Calculated properties

With r2SCAN-L, we obtain for rhombohedral InGa2BAs4 in R3m, no. 160 an electronic DOS in a window of about ±0.2 eV centered on the Fermi energy of 0.034 states/eV per atom.

With r2SCAN meta-GGA, we obtain for hexagonal ZrRh2 in P63/mmc, no. 194 an electronic DOS in a window of about ±0.2 eV centered on the Fermi energy of 0.517 states/eV per atom, a direction-averaged Drude plasma frequency of 3.620 eV, an unscreened plasma energy in the basal plane of 3.195 eV, an intraband plasma frequency ωp (E ∥ c) of 4.349 eV, a directionally averaged resistivity–mean free path product of 16.27 10⁻¹⁶ Ω m² and a basal-plane ρλ of 23.78 10⁻¹⁶ Ω m².

Calculations on tetragonal Y2SbO2 in I4/mmm, no. 139 with SCAN+rVV10 yield an electronic DOS in a window of about ±0.2 eV centered on the Fermi energy of 0.123 states/eV per atom.

With r2SCAN meta-GGA, we obtain for AuIn2 in C2/c an electronic DOS in a window of about ±0.2 eV centered on the Fermi energy of 0.350 states/eV per atom.